Calculations on the TaC(100)-supported Mg_6 cluster (bare support) (lowest form found, unreacted with the surface) with RPBE (remark: the same calculation in r2SCAN+rVV10 missed its lab check; a larger cell may hold a lower, longer shape) yield a −E_form per atom of the adsorbed cluster, relative to isolated adatoms (positive = stable) of 0.67 eV, a dissociation energy for loss of one atom as an isolated adatom of 1.20 eV, a formation energy per metal atom (reference: bulk metal) of 0.01 eV, an E_b/n relative to isolated gas-phase atoms (positive = bound) of 1.33 eV, an energy required to break up into separate 4- and 2-atom clusters on the surface of 1.10 eV and an energy required to break up into separate 3- and 3-atom clusters on the surface of 1.24 eV.

With DFT-PBEsol, we obtain for 6-atom Zn cluster on α-cristobalite SiO₂(101) with 4.9 F per 100 Å² (lowest form found, unreacted with the surface) (remark: the same calculation in r2SCAN+rVV10 missed its lab check; a larger cell may hold a lower, longer shape) a −E_form per atom of the adsorbed cluster, relative to isolated adatoms (positive = stable) of 0.38 eV, a dissociation energy for loss of one atom as an isolated adatom of 0.46 eV, a formation energy per metal atom (reference: bulk metal) of 1.17 eV, an E_b/n relative to isolated gas-phase atoms (positive = bound) of 0.41 eV, an energy required to break up into separate 4- and 2-atom clusters on the surface of 0.68 eV and an energy required to break up into separate 3- and 3-atom clusters on the surface of 1.22 eV.

Calculations on Ag_5/m-HfO₂(-111) with 2.3 terminal OH/nm² and 2.3 bridging OH/nm² (lowest form found, unreacted with the surface) with r2SCAN+rVV10 (remark: this method missed its lab check) yield a −E_form per atom of the adsorbed cluster, relative to isolated adatoms (positive = stable) of 1.08 eV, a dissociation energy for loss of one atom as an isolated adatom of 1.11 eV, a formation energy per metal atom (reference: bulk metal) of 1.22 eV, an E_b/n relative to isolated gas-phase atoms (positive = bound) of 1.95 eV and an energy required to break up into separate 3- and 2-atom clusters on the surface of 0.91 eV.

With DFT-PBEsol, we obtain for a 3-atom Nb cluster on β-Si3N4(10-10) with 4.5 NH2 and 4.5 NH per nm² (lowest form found, unreacted with the surface) (remark: the same calculation in r2SCAN+rVV10 missed its lab check; rests on an intact structure that is metastable against reacting with the surface; the flat form isn't level) a −E_form per atom of the adsorbed cluster, relative to isolated adatoms (positive = stable) of 2.65 eV and a formation energy per metal atom (reference: bulk metal) of 3.17 eV.

With r2SCAN+rVV10, we obtain for the TiC(100)-supported Sb_6 cluster (bare support) (lowest form found, unreacted with the surface) (remark: this method missed its lab check; a larger cell may hold a lower, longer shape) a −E_form per atom of the adsorbed cluster, relative to isolated adatoms (positive = stable) of 0.52 eV, a dissociation energy for loss of one atom as an isolated adatom of 0.43 eV, an E_b/n relative to isolated gas-phase atoms (positive = bound) of 3.23 eV, an energy required to break up into separate 4- and 2-atom clusters on the surface of -0.33 eV and an energy required to break up into separate 3- and 3-atom clusters on the surface of -0.08 eV.

Calculations on a 3-atom Mg cluster on bare tetragonal W2N(001), of the β-Mo2N type (lowest form found, unreacted with the surface) with r2SCAN+rVV10 (remark: this method missed its lab check; the program warned about an electronic state; the slab's magnetism may be an artefact; the surface is metastable, as it has a lower form) yield a −E_form per atom of the adsorbed cluster, relative to isolated adatoms (positive = stable) of 0.21 eV, a dissociation energy for loss of one atom as an isolated adatom of 0.38 eV, a formation energy per metal atom (reference: bulk metal) of -0.60 eV and an E_b/n relative to isolated gas-phase atoms (positive = bound) of 2.42 eV.

Calculations on In_n (n = 6) on bare rutile-phase TiO₂(110) (lowest form found, unreacted with the surface) with r2SCAN+rVV10 (remark: this method missed its lab check; a larger cell may hold a lower, longer shape; depends on the slab's thickness; the flat form isn't level) yield a −E_form per atom of the adsorbed cluster, relative to isolated adatoms (positive = stable) of -0.43 eV, a dissociation energy for loss of one atom as an isolated adatom of -0.78 eV, an E_b/n relative to isolated gas-phase atoms (positive = bound) of 2.29 eV, an energy required to break up into separate 4- and 2-atom clusters on the surface of -0.93 eV and an energy required to break up into separate 3- and 3-atom clusters on the surface of -1.07 eV.

Calculations on Ti_3 on clean Ge(100)-p(2×2) with buckled dimers (lowest form found, including any reaction with the surface) with r2SCAN+rVV10 (remark: this method missed its lab check; an atom lies within the surface; includes the cost of raising sunken adatoms to the surface; it reacts with the surface, and a lower structure may well be missing) yield a −E_form per atom of the adsorbed cluster, relative to isolated adatoms (positive = stable) of -0.14 eV.

With r2SCAN+rVV10, we obtain for a 2-atom Mg cluster on monolayer 1T-HfS2 (lowest form found, unreacted with the surface) (remark: this method missed its lab check; the program warned about an electronic state) a −E_form per atom of the adsorbed cluster, relative to isolated adatoms (positive = stable) of -0.17 eV, a dissociation energy for loss of one atom as an isolated adatom of -0.34 eV, a formation energy per metal atom (reference: bulk metal) of 0.47 eV and an E_b/n relative to isolated gas-phase atoms (positive = bound) of 1.35 eV.

Calculations on a 6-atom gold nucleus on the surface of monolayer MoTe₂ (lowest form found, unreacted with the surface) with rev-vdW-DF2 (remark: the same calculation in r2SCAN+rVV10 missed its lab check; the flat form isn't level) yield a −E_form per atom of the adsorbed cluster, relative to isolated adatoms (positive = stable) of 1.07 eV, a formation energy per metal atom (reference: bulk metal) of 1.03 eV, an E_b/n relative to isolated gas-phase atoms (positive = bound) of 2.34 eV, an energy required to break up into separate 4- and 2-atom clusters on the surface of 1.50 eV and an energy required to break up into separate 3- and 3-atom clusters on the surface of 2.16 eV.

Calculations on Mo(110)-supported Zn4 cluster (lowest form found, unreacted with the surface) with RPBE (remark: the same calculation in r2SCAN+rVV10 missed its lab check) yield a −E_form per atom of the adsorbed cluster, relative to isolated adatoms (positive = stable) of 0.10 eV, a dissociation energy for loss of one atom as an isolated adatom of 0.16 eV, a formation energy per metal atom (reference: bulk metal) of -0.50 eV, an E_b/n relative to isolated gas-phase atoms (positive = bound) of 1.24 eV and an energy required to break up into separate 2- and 2-atom clusters on the surface of 0.23 eV.

With r2SCAN+rVV10, we obtain for the NiAl(110)-supported Mn_3 cluster (bare support) (lowest form found, unreacted with the surface) (remark: this method missed its lab check) a −E_form per atom of the adsorbed cluster, relative to isolated adatoms (positive = stable) of 0.05 eV, a dissociation energy for loss of one atom as an isolated adatom of 0.13 eV and an E_b/n relative to isolated gas-phase atoms (positive = bound) of 2.97 eV.

Calculations on the GaAs(110)-supported Sb_2 cluster (bare support) (lowest form found, unreacted with the surface) with HSE06+D3(BJ)//r2SCAN+rVV10 (remark: the same calculation in r2SCAN+rVV10 missed its lab check) yield a −E_form per atom of the adsorbed cluster, relative to isolated adatoms (positive = stable) of 0.46 eV, a dissociation energy for loss of one atom as an isolated adatom of 0.91 eV and an E_b/n relative to isolated gas-phase atoms (positive = bound) of 2.53 eV.

Calculations on Rh(111)-supported Ti2 cluster (lowest form found, unreacted with the surface) with RPBE (remark: the same calculation in r2SCAN+rVV10 missed its lab check; rests on an intact structure that is metastable against reacting with the surface) yield a −E_form per atom of the adsorbed cluster, relative to isolated adatoms (positive = stable) of -0.11 eV, a dissociation energy for loss of one atom as an isolated adatom of -0.22 eV, a formation energy per metal atom (reference: bulk metal) of -0.99 eV and an E_b/n relative to isolated gas-phase atoms (positive = bound) of 5.80 eV.

With r2SCAN+rVV10, we obtain for a 4-atom Zn cluster on Ru(0001) covered by a full monolayer of H in fcc hollow sites (lowest form found, unreacted with the surface) (remark: this method missed its lab check; a larger cell may hold a lower, longer shape) a −E_form per atom of the adsorbed cluster, relative to isolated adatoms (positive = stable) of 0.51 eV, a dissociation energy for loss of one atom as an isolated adatom of 0.60 eV, a formation energy per metal atom (reference: bulk metal) of 0.47 eV, an E_b/n relative to isolated gas-phase atoms (positive = bound) of 1.21 eV and an energy required to break up into separate 2- and 2-atom clusters on the surface of 0.65 eV.

Calculations on a Fe cluster of 6 atoms on the Si(111) surface, each top Si site bearing a single CH₃ (lowest form found, unreacted with the surface) with rev-vdW-DF2 (remark: the same calculation in r2SCAN+rVV10 missed its lab check; may include a change of the surface itself; an atom lies within the surface; the lowest form lies wholly beneath the top layer; rests on an intact structure that is metastable against reacting with the surface; a cluster changed between flat and heaped in this method; the flat form may be barely stable, or a saddle; its magnetic state differs between methods; the flat form isn't level) yield a −E_form per atom of the adsorbed cluster, relative to isolated adatoms (positive = stable) of 0.82 eV, a dissociation energy for loss of one atom as an isolated adatom of 1.67 eV, a formation energy per metal atom (reference: bulk metal) of 0.88 eV, an E_b/n relative to isolated gas-phase atoms (positive = bound) of 4.15 eV, an energy required to break up into separate 4- and 2-atom clusters on the surface of 2.68 eV and an energy required to break up into separate 3- and 3-atom clusters on the surface of 3.36 eV.